At the r2SCAN+rVV10 level, an M-phase (P21/c) HfO2 (001) film with 2 layers of metal ions and vacuum on both sides (before adsorption) (remark: not checked against measurements; it may have no barrier to the lower form; only metastable; the k-mesh can miss a band edge) shows a χ (from bulk CBM, face with higher E_vac) of 2.88 eV and a bulk-referenced electron affinity (lower-vacuum-level side) of 2.86 eV.
According to HSE06 on r2SCAN+rVV10 geometries, a free-standing (011) slab of polar orthorhombic (Pca21) ZrO2 with 7 cation layers (without surface passivation, polar axis along [001]) (remark: not checked against measurements; it may have no barrier to the lower form; only metastable; the k-mesh can miss a band edge) has an E_vac − E_CBM(bulk) at the positive polar face of 0.55 eV and an EA (bulk band edge, negative polar face) of 2.32 eV.
At the r2SCAN+rVV10 level, a free-standing (011) slab of polar orthorhombic (Pca21) Hf0.5Zr0.5O2 with 6 cation layers (polar axis: c, ordering: alternate Hf and Zr planes, adsorbates per 37 Å²: 1 OH⁻ on positive face, 1 H⁺ on negative face) (remark: not checked against measurements; sensitive to the arrangement of H; the k-mesh can miss a band edge) shows an E_vac − E_CBM(bulk) at the positive polar face of 2.72 eV and an EA (bulk band edge, negative polar face) of 1.62 eV.